Computed values

1. Ca2Cu3ZnSn4 (space group P-4m2): DFT (r2SCAN) reflectance (450 nm) 51 %, reflectance (550 nm) 44 %, reflectance (633 nm) 48 %, reflectance (650 nm) 49 %
2. TiSe (space group P-6m2): DFT (r2SCAN) reflectance (450 nm) 44 %, reflectance (550 nm) 49 %, reflectance (633 nm) 47 %, reflectance (650 nm) 47 %
3. LaPdPt2Al2 (space group P-3m1): DFT (r2SCAN) reflectance (450 nm) 52 %, reflectance (550 nm) 63 %, reflectance (633 nm) 63 %, reflectance (650 nm) 63 %
4. Ca2Ir2Al (space group Immm): DFT (r2SCAN) reflectance (450 nm) 40 %, reflectance (550 nm) 47 %, reflectance (633 nm) 50 %, reflectance (650 nm) 51 %
5. FePd2Pt5 (space group I4/mmm): DFT (r2SCAN) reflectance (450 nm) 70 %, reflectance (550 nm) 72 %, reflectance (633 nm) 73 %, reflectance (650 nm) 73 %
6. CaLaNi6Pd2B2 (space group P6/mmm): DFT (r2SCAN) reflectance (450 nm) 49 %, reflectance (550 nm) 53 %, reflectance (633 nm) 55 %, reflectance (650 nm) 54 %
7. Pd8Bi2S (space group Immm): DFT (r2SCAN) reflectance (450 nm) 46 %, reflectance (550 nm) 55 %, reflectance (633 nm) 60 %, reflectance (650 nm) 60 %
8. NiRhPt2 (space group P4/mmm): DFT (r2SCAN) reflectance (450 nm) 67 %, reflectance (550 nm) 72 %, reflectance (633 nm) 73 %, reflectance (650 nm) 73 %
9. Ba3LaO4 (space group C2/m): DFT (r2SCAN) reflectance (450 nm) 6 %, reflectance (550 nm) 2 %, reflectance (633 nm) 1 %, reflectance (650 nm) 3 %
10. La4MgNi (space group F-43m): DFT (r2SCAN) reflectance (450 nm) 57 %, reflectance (550 nm) 65 %, reflectance (633 nm) 69 %, reflectance (650 nm) 69 %
11. Zr2BiS (space group R3m): DFT (r2SCAN) reflectance (450 nm) 50 %, reflectance (550 nm) 56 %, reflectance (633 nm) 56 %, reflectance (650 nm) 57 %
12. TbCu4Au (space group F-43m): DFT (r2SCAN) reflectance (450 nm) 54 %, reflectance (550 nm) 52 %, reflectance (633 nm) 39 %, reflectance (650 nm) 39 %
13. Nb13Rh3 (space group Amm2): DFT (r2SCAN) reflectance (450 nm) 60 %, reflectance (550 nm) 65 %, reflectance (633 nm) 68 %, reflectance (650 nm) 68 %
14. Nb6Pd5Au (space group Immm): DFT (r2SCAN) reflectance (450 nm) 48 %, reflectance (550 nm) 63 %, reflectance (633 nm) 70 %, reflectance (650 nm) 70 %
15. CaIrAl2 (space group Pnma): DFT (r2SCAN) reflectance (450 nm) 44 %, reflectance (550 nm) 48 %, reflectance (633 nm) 49 %, reflectance (650 nm) 50 %
16. Y3ZnAl2 (space group P4/mmm): DFT (r2SCAN) reflectance (450 nm) 57 %, reflectance (550 nm) 59 %, reflectance (633 nm) 59 %, reflectance (650 nm) 59 %